Simulation summary

crystal & case & functional & remark & spin-up specific resistance [fΩ m²] & AR_↓ [fΩ m²] \\
\hline
Co replacing Si at a (101) twin boundary in NiSi (MnP-type) & with 0.99 solute atoms per square nanometre & PBEsol + Landauer transport & the same calculation in r2SCAN missed its lab check on pure metals' clean boundaries; a lower structure may exist; what a magnetic solute adds depends strongly on the functional; may not be converged & 4.44 & 4.68 \\